DFT results

HSE06 hybrid DFT gives La5InSc2O12 in P1 a mixing energy relative to In3ScO6 and La3ScO6 in the R-3 structure of 23.84 meV per atom.